Simulation summary

When the tetragonal MgRu2Al3(101) surface [P4/mmm] (11.7 Å slab) is calculated with r2SCAN, the DOS near EF (about ±0.2 eV) is 0.426 states/eV per atom.
When a 2D slab of monoclinic Nb2TiSe6 [C2/m] (layer number N = 1) is calculated with r2SCAN+rVV10, the DOS near EF (about ±0.2 eV) is 0.586 states/eV per atom.
When the CsCl-type LaAg(110) surface [Pm-3m] (13.3 Å slab) is calculated with r2SCAN+SOC, the DOS near EF (about ±0.2 eV) is 0.983 states/eV per atom.
We ran HSE06+D3(BJ) on a 2D slab of rhombohedral VSb3Se8 [R-3m] (2-layer) (remark: doubtful) and found that its DOS near EF (about ±0.2 eV) is 0.115 states/eV per atom and its electron spin polarization in an energy window around EF is -98.12 %.
When the (100) surface of LaNiSiN [P4/nmm] (3.8 Å film) is calculated with r2SCAN, the DOS near EF (about ±0.2 eV) is 0.283 states/eV per atom.
When the monoclinic Fe2Pt2PdNi(010) surface [Cm] (5.7 Å slab) is calculated with r2SCAN, the DOS near EF (about ±0.2 eV) is 0.736 states/eV per atom, the electron spin polarization in an energy window around EF is -69.07 % and the highest spin magnetic moment among all atomic sites is 3.537 μB.
We ran r2SCAN on the monoclinic BaZnIn(010) surface [C2/m] (10.0 Å slab) and found that its DOS near EF (about ±0.2 eV) is 0.626 states/eV per atom.
We ran rVV10 on a 2D slab of monoclinic PdTaF6 [C2/m] (layer number N = 1) and found that its DOS near EF (about ±0.2 eV) is 0.625 states/eV per atom.
When the (11-20) facet of trigonal dihafnium sulfide (Hf2S) [P-3m1] (10.3 Å slab) is calculated with r2SCAN+SOC, the DOS near EF (about ±0.2 eV) is 0.490 states/eV per atom.
We ran LDA on Cr3B2 [P4/mbm] and found that its DOS near EF (about ±0.2 eV) is 0.779 states/eV per atom.
When the tetragonal Hf2Sb(001) surface [I4/mmm] (18.9 Å slab) is calculated with HSE06, the DOS near EF (about ±0.2 eV) is 0.888 states/eV per atom.
We ran r2SCAN on a (10-10) slab of Mg3Sc3Pd2Au (about 12 Å thick, orientation given in the ordered crystal's axes, with cadmium in place of the outermost magnesium) and found that its DOS near EF (about ±0.2 eV) is 0.847 states/eV per atom.
When the monoclinic SrPt2InSb(010) surface [P21/m] (9.0 Å slab) is calculated with TM, the DOS near EF (about ±0.2 eV) is 0.510 states/eV per atom.
We ran r2SCAN on MgSc2Se [R-3m] and found that its DOS near EF (about ±0.2 eV) is 0.733 states/eV per atom and its average Fermi velocity is 3.196 10⁵ m/s.
We ran PBEsol on the orthorhombic HfSbTe(100) surface [Immm] (9.6 Å slab) and found that its DOS near EF (about ±0.2 eV) is 0.316 states/eV per atom.
We ran r2SCAN+D3(BJ)-ATM on the (001) surface of LaIrGe [P213] (12.9 Å film) and found that its DOS near EF (about ±0.2 eV) is 0.520 states/eV per atom.